First-principles data

Calculations on the reaction Ru(chd)(CO)3 → Ru(chd)(CO)2* + CO* (Ru(chd)(CO)3 = tricarbonyl(1,3-cyclohexadiene)ruthenium) at a full inhibitor layer of bis(dimethylamino)dimethylsilane (bound by SiMe2(NMe2)2 → SiC6H17N2* + ½ H2; 1.9 per nm²), less one molecule per cell, on Ru(0001) (clean surface) (1.57 nm² supercell, gas pressure 10 Pa) with transition-state theory on r2SCAN+rVV10 (remark: not checked against measurements; an unconfirmed saddle; with estimated vibrations) yield an Arrhenius activation energy for reaction from the adsorbed state (250 °C) of 0.05 eV, a log10 of the prefactor of the reaction from the adsorbed state in s⁻¹ at 250 °C of 13.1, a log10 of the forward rate constant from the adsorbed state (s⁻¹) at 250 °C of 12.6, a decadic logarithm of the reverse reaction rate constant, k in s⁻¹, at 250 °C of 10.1 and a log10(forward TOF / s⁻¹) at 250 °C, without the back reaction of 4.2.
With HSE06-D3//r2SCAN+rVV10, we obtain for CO on the fluorinated anatase TiO2(101) surface, terminal F 5.2 nm⁻², bridging F 5.2 nm⁻² (associative (non-dissociative) adsorption at 0.86 nm⁻²) (remark: not checked against measurements) an adsorbate binding energy E_b (more negative = stronger binding) of -0.18 eV.
With harmonic transition-state theory on rev-vdW-DF2, we obtain for the dissociation step *NH2NH → *NH2 + *NH on the (321) facet of Mo (remark: this method missed its lab check on barriers) a log10(k_1/s⁻¹), forward step, T = 200 °C of 9.4, a log10(k_1/s⁻¹), forward step, T = 300 °C of 10.1, a log10(k_1/s⁻¹), forward step, T = 400 °C of 10.7 and a log10 of the reverse rate coefficient in s⁻¹ per surface site at 300 °C, for unit coverages of the reacting species of -15.2.
Calculations on the aqueous cleavage of the Si-N bond of Si(OH)3-NHSiH3 (a cluster model of silicon nitride) by acid hydrolysis with H3O⁺ (3 further explicit waters, etchant at 1 mol/L, associative path) with ωB97M-V/SMD//B3LYP-D4 (remark: this method missed its lab check) yield an electronic energy change from the isolated reactants to the product complex of -105.8 kJ mol⁻¹.